Simulation summary

an O vacancy in amorphous InGaZnO4 of low density (4.75 g/cm³), 168-atom sample no. 1 by HSE06 + transition-state theory with r2SCAN prefactors (remark: a learned potential made the glass; not checked against measurements) → log10 of the defect's diffusivity in cm²/s (charge +2, at 100 °C) -22.7, log10 of the defect's diffusivity in cm²/s (charge +2, at 200 °C) -18.2, log10 of the defect's diffusivity in cm²/s (charge +2, at 300 °C) -15.3, log10 of the defect's diffusivity in cm²/s (charge +2, at 400 °C) -13.2